Simulation summary

Formula & Space group & System & Theory & Remark & Result \\
\hline
c-silicon & - & substitutional N neighboring substitutional Ge, ground-state structure at each charge state q & hybrid DFT (HSE06) & - & ΔEf (q = +1, EF = E_VBM) at a hydrostatic volume change ΔV/V0 = -1.5% -210 meV; ΔEf (q = +1, EF = E_VBM) at a hydrostatic volume change ΔV/V0 = +1.5% 199 meV; strain-induced change in formation energy of the defect in charge state +1 with the Fermi level at the valence band maximum, most favourable orientation, (001) biaxial strain of -2% -274 meV; strain-induced change in formation energy of the defect in charge state +1 with the Fermi level at the valence band maximum, most favourable orientation, (001) biaxial strain of +2% 484 meV; formation energy at -1% strain under [110] uniaxial stress relative to the unstrained crystal, charge state +1, energetically most favourable orientation, Fermi level at the valence band maximum -16 meV; formation energy at +1% strain under [110] uniaxial stress relative to the unstrained crystal, charge state +1, energetically most favourable orientation, Fermi level at the valence band maximum 108 meV \\
4H-SiC & P63mc & interstitial C next to interstitial H, in its lowest form at each charge & hybrid DFT (HSE06) & not checked against measurements & ΔEf (q = -1, EF = E_VBM) at a hydrostatic volume change ΔV/V0 = -1.5% 296 meV; ΔEf (q = -1, EF = E_VBM) at a hydrostatic volume change ΔV/V0 = +1.5% -289 meV; change in defect formation energy at -2% biaxial strain in the (001) plane for charge state -1, with the Fermi level at the VBM 891 meV; change in defect formation energy at +2% biaxial strain in the (001) plane for charge state -1, with the Fermi level at the VBM -995 meV; formation energy at -1% strain under [100] uniaxial stress relative to the unstrained crystal, charge state -1, energetically most favourable orientation, Fermi level at the valence band maximum 66 meV; formation energy at +1% strain under [100] uniaxial stress relative to the unstrained crystal, charge state -1, energetically most favourable orientation, Fermi level at the valence band maximum -254 meV \\
monoclinic hafnium oxide & - & substitutional Si on the Hf site neighboring substitutional N on the O site, ground-state structure at each charge state q & hybrid DFT (HSE06) & the supercell may bias an open shell's anisotropy; a charge isn't stable at this strain; not checked against measurements & ΔEf (q = +2, EF = E_VBM) at a hydrostatic volume change ΔV/V0 = -1.5% 29 meV; change in defect formation energy at +2% biaxial strain in the (001) plane for charge state +2, with the Fermi level at the VBM -51 meV; formation energy change ΔE_form at the VBM for defect charge +2 (uniaxial stress ∥ [100], +1% strain) 55 meV \\
wurtzite AlN & P63mc & As on Al's site, in its lowest form at each charge & hybrid DFT (HSE06) & not checked against measurements & ΔEf (q = +2, EF = E_VBM) at a hydrostatic volume change ΔV/V0 = -1.5% 17 meV; ΔEf (q = +2, EF = E_VBM) at a hydrostatic volume change ΔV/V0 = +1.5% -15 meV; change in defect formation energy at -2% biaxial strain in the (001) plane for charge state +2, with the Fermi level at the VBM -338 meV; change in defect formation energy at +2% biaxial strain in the (001) plane for charge state +2, with the Fermi level at the VBM 354 meV; formation energy at -1% strain under [100] uniaxial stress relative to the unstrained crystal, charge state +2, energetically most favourable orientation, Fermi level at the valence band maximum -69 meV; formation energy at +1% strain under [100] uniaxial stress relative to the unstrained crystal, charge state +2, energetically most favourable orientation, Fermi level at the valence band maximum 67 meV \\
β-silicon nitride & - & Si-on-N antisite, ground-state structure at each charge state q & hybrid DFT (HSE06) & not checked against measurements & ΔEf (q = +1, EF = E_VBM) at a hydrostatic volume change ΔV/V0 = -1.5% 372 meV; ΔEf (q = +1, EF = E_VBM) at a hydrostatic volume change ΔV/V0 = +1.5% -369 meV; change in defect formation energy at -2% biaxial strain in the (001) plane for charge state +1, with the Fermi level at the VBM 1297 meV; change in defect formation energy at +2% biaxial strain in the (001) plane for charge state +1, with the Fermi level at the VBM -1364 meV; formation energy at -1% strain under [100] uniaxial stress relative to the unstrained crystal, charge state +1, energetically most favourable orientation, Fermi level at the valence band maximum 190 meV; formation energy at +1% strain under [100] uniaxial stress relative to the unstrained crystal, charge state +1, energetically most favourable orientation, Fermi level at the valence band maximum -196 meV \\
monoclinic gallium oxide & - & substitutional N on the O site neighboring substitutional Mg on the Ga site, ground-state structure at each charge state q & hybrid DFT (HSE06) & the supercell may bias an open shell's anisotropy; not checked against measurements & ΔEf (q = +3, EF = E_VBM) at a hydrostatic volume change ΔV/V0 = -1.5% 207 meV; ΔEf (q = +3, EF = E_VBM) at a hydrostatic volume change ΔV/V0 = +1.5% -217 meV; change in defect formation energy at -2% biaxial strain in the (001) plane for charge state +3, with the Fermi level at the VBM 164 meV; change in defect formation energy at +2% biaxial strain in the (001) plane for charge state +3, with the Fermi level at the VBM 103 meV; formation energy change ΔE_form at the VBM for defect charge +3 (uniaxial stress ∥ [100], -1% strain) -56 meV; formation energy change ΔE_form at the VBM for defect charge +3 (uniaxial stress ∥ [100], +1% strain) 61 meV \\